We ran r2SCAN on Mg3Be8Al6GeSiN16 (No. 156) and found that its minimum directional electron effective mass is 0.44 m_e, its heaviest principal electron mass is 3.24 m_e, its electron DOS mass is 0.92 m_e, its splitting between the lowest and next conduction bands at the conduction band minimum is 0.37 eV, its minimum energy separation to the next conduction band for states near the CBM is 0.18 eV and its energy separation between the CBM and the opposite-spin conduction band edge is 0.00 eV.
We ran r2SCAN on Ca3PtO6 (No. 148) and found that its mass loss as O2 in the first decomposition step is 2.6 %.
We ran HSE06 on Na11TlRh6F36 (No. 143) and found that its calculated energy gap is 1.4 eV.
We ran r2SCAN on Re4OsN (P-6m2) and found that its ρ is 20.31 g/cm³, its energy relative to competing phases is 8 meV/atom, its cohesive energy is 7.27 eV/atom and its Fermi-level density of states is 0.44 per eV per atom.
We ran r2SCAN on Li6Gd2UN6 (P-31m) (remark: the magnetic order is undecided) and found that its net magnetic moment μ is 0.0 μB per atom.
We ran r2SCAN on CdCoO3(102) surface (No. 62) (remark: perhaps lowered by a distortion) and found that its specific surface energy is 0.8 J m-2.
When Zr18SnAs9Te17 (No. 156) is calculated with r2SCAN (remark: the magnetic order is undecided), the net magnetic moment μ is 0.0 μB per atom.
When Lu5CdSc5SiO18 (No. 7) is calculated with r²SCAN0, the average volume per atom is 12 Å³ per atom.
When CaSn2Te3 (P-3m1) (temperature: 300, doping: 20) is calculated with a constant relaxation time in r²SCAN, the S (n-type, 10²⁰ cm⁻³, 300 K, constant τ) is -107 μV/K and the Seebeck coefficient at room temperature and a hole concentration of 10²⁰ cm⁻³ in the constant relaxation time approximation is 43 μV/K.
When Ta6NbPdS (No. 129) is calculated with rev-vdW-DF2, the enthalpy of formation is -0.3 eV/atom.
We ran r2SCAN on TaPd (No. 129) and found that its net magnetic moment μ is 0.0 μB per atom.
When CaBePH (P3m1) is calculated with HSE06, the p-type Fermi surface complexity factor calculated with the HSE06 hybrid functional is 1.0, the smallest principal hole effective mass (HSE06) is 0.44 m_e, the largest eigenvalue of the HSE06 hole effective mass tensor is 0.51 m_e, the minimum vertical separation between the two highest valence bands near the VBM (HSE06) is 0.69 eV, the assured valence-band Fermi surface complexity factor Nv*K* from HSE06 is 1.0 and the assured hole density-of-states effective mass (HSE06) is 0.45 m_e.
When Sm3Cu3Sb4 (No. 220) is calculated with r²SCAN+rVV10, the average volume per atom is 22 Å³ per atom.
We ran r²SCAN+rVV10 on LiSr3AlAs2Se2 (No. 10) and found that its bulk modulus K is 49 GPa.
When Ni3Ir2Pt2 (No. 166) is calculated with r2SCAN, the ρ is 16.96 g/cm³, the energy relative to competing phases is 52 meV/atom, the cohesive energy is 5.68 eV/atom and the Fermi-level density of states is 0.71 per eV per atom.
We ran r2SCAN on ScZr6N8 (No. 225) and found that its ρ is 6.25 g/cm³, its energy relative to competing phases is 28 meV/atom, its cohesive energy is 6.99 eV/atom and its Fermi-level density of states is 0.16 per eV per atom.
We ran r2SCAN on Ac2Pd6Si(0001) surface (No. 166) and found that its specific surface energy is 0.9 J m-2.
When SrNi(0001) surface (No. 194) (slab: large) is calculated with r2SCAN, the E_ads(H) from r2SCAN is -0.61 eV, the DFT-r2SCAN CO adsorption energy is -0.87 eV and the E_ads(H) − E_ads(CO) (r²SCAN) is 0.26 eV.
We ran r²SCAN+rVV10 on BeWH4CO4 (No. 186) and found that its net magnetic moment μ is 0.0 μB per atom.
We ran r2SCAN on Hf3Hg2N2 (R-3m) and found that its enthalpy of formation is -1.1 eV/atom.
When Dy3Os (No. 62) is calculated with r2SCAN (remark: 4f levels left out), the calculated energy gap is 0.0 eV.
We ran r2SCAN on PaGeTe (I4/mmm) and found that its ρ is 9.46 g/cm³, its energy relative to competing phases is -74 meV/atom, its cohesive energy is 5.02 eV/atom and its Fermi-level density of states is 0.60 per eV per atom.
We ran r²SCAN+rVV10 on Li3SrAlO4 (P-1) and found that its modulus of rigidity is 58 GPa and its elastic modulus (E) is 144 GPa.
When LuZnGaO4 (No. 10) is calculated with HSE06, the enthalpy of formation is -2.4 eV/atom.